Computed values

Task: estimate the HSE06+D3(BJ) result for Zn incorporated on the Ag sublattice in AuAgF5 (C2/c, No. 15) (1 in every 4 substituted).
Answer: calculated gap between filled and empty levels 2.365 eV, net spin moment of the cell 1 μB and largest spin moment on one atom 0.631 μB

Task: estimate the WC result for the (100) surface of CaAu2GaGe (P4/nmm) (8.6 Å film) (remark: doubtful: it includes the strain energy of another functional's geometry).
Answer: surface energy 0.97 J/m²

Q: What does PET-OMat-S (machine-learned potential) give for a (0 0 1)-oriented surface of NiAu6Cu5 (Immm, No. 71) (thickness t = 17.9 Å)?
A: The surface energy is 1.11 J/m².

Task: estimate the DFT-HSE06 result for Pd incorporated on the Al sublattice in delafossite cuprous aluminate (R-3m, No. 166) (1 in every 13 substituted).
Answer: calculated gap between filled and empty levels 1.270 eV, net spin moment of the cell 1 μB and largest spin moment on one atom 0.576 μB

Q: What does DFT-r2SCAN give for a (10-10)-oriented surface of AuCrTe2 (R-3m, No. 166) (thickness t = 5.7 Å)?
A: The magnetic moment is 0.86 μB per atom.

Task: estimate the SCAN result for Ti substituting for V in V2WB6 (P6/mmm) (1 in 6).
Answer: density of states within about 0.4 eV of the Fermi level 0.387 states/eV per atom

Q: What does DFT-PBEsol give for a (1 0 0)-oriented surface of CoNi3 (Imm2, No. 44) (thickness t = 4.9 Å)?
A: The work function is 4.56 eV.

Task: estimate the DFT-PBEsol result for a neutral vacant Ge site in TiPdGe (P-6m2, No. 187) (relative to the pure elements, supercell of 36 atoms).
Answer: formation energy 2.95 eV

Task: estimate the DFT-r2SCAN result for a (0001)-oriented surface of BaMn3As3 (P6_3/m, No. 176) (thickness t = 4.1 Å).
Answer: largest spin moment on one atom 4.146 μB

Task: estimate the HISS+SOC result for InGa4As5 (I-4m2, No. 119).
Answer: calculated band gap 1.24 eV
In experiments on Ga0.8In0.2As (alloy, F-43m), the band gap is 1.13 eV (film, 300 K, direct; epitaxial single crystal on (100) GaAs, n = 1e17-1e18 cm-3, electroreflectance).

Q: What does DFT-r2SCAN give for a neutral vacant Ti site (14-fold site) in Ti4N (Cmmm, No. 65) (30-site supercell, μ_Ti at the Ti-rich limit)?
A: The formation energy is 3.36 eV.

Task: estimate the r2SCAN+rVV10 result for a (11-20)-oriented surface of SiSn (P6_3mc, No. 186) (H-passivated thin film, t = 6.3 Å).
Answer: electron affinity 3.00 eV

Q: What does PET-MAD-S 1.6 (machine-learned potential) give for a neutral vacant Te site (site 5 of 7) in Cd2Hg2Zn3Te7 (Cm, No. 8) (relative to the pure elements, supercell of 42 atoms)?
A: The formation energy is 1.88 eV.

Q: What does r2SCAN+SOC give for Zn incorporated on the Ge sublattice in SrCo2GeP (I4mm, No. 107) (1 in every 5 substituted)?
A: The density of states within about 0.4 eV of the Fermi level is 0.517 states/eV per atom.

Q: What does DFT-PBEsol give for LiRuO3 (R3c, No. 161)?
A: The density of states within about 0.2 eV of the Fermi level is 0.584 states/eV per atom, the shear modulus (Hill average) is 89.73 GPa, the Young's modulus (Hill average) is 227.8 GPa, the elastic constant C11 is 281.0 GPa, the elastic constant C12 is 69.23 GPa and the elastic constant C13 is 131.0 GPa.

Q: What does DFT-r2SCAN give for BaCoSi (P4/nmm, No. 129)?
A: The magnetic moment is 0.10 μB per atom.

Q: What does DFT-PBEsol give for a neutral vacant P site (site 2 of 3) in Ga5AlP3Sb3 (Pmm2, No. 25) (24 atoms/cell) (remark: doubtful)?
A: The net spin moment of the cell is 0.452 μB and the largest spin moment on one atom is 0.044 μB.

Q: What does AM05 give for TiInSn (P21/m)?
A: The density of states within about 0.4 eV of the Fermi level is 0.611 states/eV per atom.

Task: estimate the DFT-HSE06 result for Rh substituting for Ir in Cs3IrO4 (I4/mmm) (1 in 4).
Answer: calculated gap between filled and empty levels 1.006 eV, net spin moment of the cell 8 μB and largest spin moment on one atom 0.854 μB

Q: What does r2SCAN+D3(BJ)-ATM give for a neutral Bi antisite on the Au site (site 2 of 2) in AuBiO2 (C2/m, No. 12) (relative to the pure elements, supercell of 32 atoms) (remark: doubtful: it includes the strain energy of another functional's geometry)?
A: The formation energy is 0.27 eV.

Task: estimate the GW (G0W0 from r2SCAN) result for Rh incorporated on the Ge sublattice in HfGeO4 (hafnium germanate) (C2/c, No. 15) (1 in every 4 substituted) (remark: doubtful).
Answer: calculated widest gap near the Fermi level 1.724 eV

Q: What does DFT-PBEsol give for Ni3AuPb6 (C2/m)?
A: The density of states within about 0.4 eV of the Fermi level is 0.500 states/eV per atom.

Task: estimate the MACE-MPA-0 (machine-learned potential) result for BaGeAs (P-6m2, No. 187).
Answer: elastic constant C44 22.36 GPa and Poisson's ratio (Hill average) 0.390

Q: What does HSE12s give for a (0 0 1)-oriented surface of Nb4CrN5 (I4/m, No. 87) (thickness t = 8.6 Å)?
A: The calculated band gap is 0.00 eV.